DFT results

compound  symmetry  functional  DOS near E$_{F}$ (about ±0.2 eV) [states/eV per atom]
Pd$_{4}$Mo  I4/m  r²SCAN  0.797